First-principles data

compound & space group & system & theory & result & experiment \\
\hline
willemite-II silicon nitride & - & under biaxial strain of -0.5% in the (111) plane & GGA-PBE & lowest ω_opt(Γ) (< 0 if imaginary) 276.1 cm⁻¹; average high-frequency dielectric constant 4.677; mean long-wavelength refractive index 2.163; Δn (n_e − n_o) 0.007 & unstrained Si3N4 (amorphous): electronic permittivity 4.2; unstrained Si3N4 (phase not stated): refractive index 2 (at 500 nm) \\
orthorhombic ordered Rb₀.₅K₀.₅AlBr₄ & Cmmm & - & r2SCAN+rVV10 & lowest ω_opt(Γ) (< 0 if imaginary) -43.63 cm⁻¹ & - \\
ZnAl & R-3m & +3% biaxial strain in the (0001) plane, other dimensions held & PBE+D3 & lowest ω_opt(Γ) (< 0 if imaginary) 87.64 cm⁻¹ & - \\
hexagonal AlCu & P6̄m2 & +2% uniaxial strain parallel to [11̄00] & PET-MAD-S 1.6 (machine-learned potential) & lowest ω_opt(Γ) (< 0 if imaginary) 181.9 cm⁻¹ & - \\
tetragonal Co₂Cu₄PdPt & P4mm & - & SevenNet-0 (machine-learned potential) & lowest ω_opt(Γ) (< 0 if imaginary) 45.98 cm⁻¹ & - \\
NaCl-type indium monotelluride & - & under biaxial strain of -1% in the (001) plane & DFT-LDA & lowest ω_opt(Γ) (< 0 if imaginary) 82.47 cm⁻¹ & - \\
monoclinic C₅SiSn₆ & Cm & - & PET-OMAD-S (machine-learned potential) & lowest ω_opt(Γ) (< 0 if imaginary) -386.5 cm⁻¹ & - \\
PtInAl2 & P-3m1 & - & PET-OMAD-S (machine-learned potential) & lowest ω_opt(Γ) (< 0 if imaginary) 45.37 cm⁻¹ & - \\
trigonal ordered Sc₀.₅In₀.₅N & P3m1 & under biaxial strain of -3% in the (0001) plane & GGA-PBEsol & lowest ω_opt(Γ) (< 0 if imaginary) 105.0 cm⁻¹; average high-frequency dielectric constant 6.786 & - \\
hexagonal AlInO₃ & P6₃/mmc & - & GGA-PBEsol & lowest ω_opt(Γ) (< 0 if imaginary) 91.79 cm⁻¹ & - \\
β-gallium nitride & - & +2.4% strain along [001], no Poisson relaxation & PET-OMAD-S (machine-learned potential) & lowest ω_opt(Γ) (< 0 if imaginary) 508.7 cm⁻¹ & - \\
hexagonal C₃V₄Zn & P6₃/mmc & - & MACE-MPA-0 (machine-learned potential) & lowest ω_opt(Γ) (< 0 if imaginary) 59.35 cm⁻¹ & - \\
Mg2ZrSnO6 & P4/mmm & - & SevenNet-l3i5 (machine-learned potential) & lowest ω_opt(Γ) (< 0 if imaginary) -293.7 cm⁻¹ & - \\
CsRbZrCl6 & F-43m & - & SevenNet-0 (machine-learned potential) & lowest ω_opt(Γ) (< 0 if imaginary) 11.44 cm⁻¹ & - \\
monoclinic CuO₃Zn₂ & C2 & - & SevenNet-l3i5 (machine-learned potential) & lowest ω_opt(Γ) (< 0 if imaginary) 48.51 cm⁻¹ & - \\
rhombohedral C₂SiTa & R3m & - & PET-OMAD-S (machine-learned potential) & lowest ω_opt(Γ) (< 0 if imaginary) 139.0 cm⁻¹ & - \\